Simulation summary

| Compound | Symmetry | Case | Functional | Result |
|---|---|---|---|---|
| FeNi7 | Fm-3m | on the lattice of FePd7 | LDA | density of states within about 0.2 eV of the Fermi level 1.698 states/eV per atom; spin polarisation near the Fermi level -79.87 %; largest spin moment on one atom 3.030 μB |
| cubic TiNi4Ga | F-43m, cubic | - | optB88-vdW | density of states within about 0.2 eV of the Fermi level 0.896 states/eV per atom |
| orthorhombic Sr2MgAu | Amm2, orthorhombic | - | r²SCAN+SOC | density of states within about 0.2 eV of the Fermi level 0.653 states/eV per atom; mean Fermi velocity 4.152 10⁵ m/s |
| tetragonal Cu2AgZn | P4/mmm, tetragonal | - | AM05 | density of states within about 0.2 eV of the Fermi level 0.279 states/eV per atom; mean Fermi velocity 10.47 10⁵ m/s |
| TaSi3C4 | R3m | - | mBEEF | density of states within about 0.2 eV of the Fermi level 0.318 states/eV per atom |
| tetragonal BaSr2Mg | P4mm, tetragonal | - | r2SCAN | density of states within about 0.2 eV of the Fermi level 1.079 states/eV per atom; mean Fermi velocity 2.741 10⁵ m/s; Drude plasma energy (mean over directions) 2.623 eV; Drude plasma energy (in the basal plane) 2.620 eV; Drude plasma energy (along c) 2.628 eV; resistivity times mean free path, ρλ (mean over directions) 28.26 10⁻¹⁶ Ω m² |
| orthorhombic TiAgB | Cmcm, orthorhombic | (100) biaxial strain, ε = +1.2% | TM | density of states within about 0.2 eV of the Fermi level 0.424 states/eV per atom; energy relative to the unstrained cell 2.733 meV/atom; mean in-plane stress, positive in tension 2.981 GPa |
| rhombohedral NiCu2In4 | R-3m, rhombohedral | - | MS1 | density of states within about 0.2 eV of the Fermi level 0.421 states/eV per atom |
| orthorhombic Ti3MoSi2 | Fmm2, orthorhombic | - | LDA (VWN) | density of states within about 0.2 eV of the Fermi level 0.783 states/eV per atom |
| tetragonal Pd2Cu2Zn | I4/mmm, tetragonal | - | r²SCAN-L | density of states within about 0.2 eV of the Fermi level 0.249 states/eV per atom |
| W2Pt | I4/mcm | on the lattice of W2Co | AM05 | density of states within about 0.2 eV of the Fermi level 0.597 states/eV per atom |
| tetragonal HfAlC2 | P4/mmm, tetragonal | - | vdW-DF-cx | density of states within about 0.2 eV of the Fermi level 0.599 states/eV per atom; mean Fermi velocity 4.421 10⁵ m/s |